optB88-vdW gives orthorhombic argentic fluoride (remark: doubtful: the cell may not be fully relaxed) a density of states within about 0.4 eV of the Fermi level of 0.569 states/eV per atom.

Measurements on TiSe2 (P-3m1) find a density of 5.26 g/cm³ (hexagonal) and a = 3.54, c = 6.01 Å (1T). PBE+D3(BJ) predicts that 1T-titanium(IV) selenide (P-3m1) has a density of 5.549 g/cm³, a mean distance to the nearest neighbour of 2.541 Å, a lattice constant a of 3.483 Å, a lattice constant c of 5.862 Å and a mean distance from the Se site to its 3 nearest neighbours of 2.541 Å.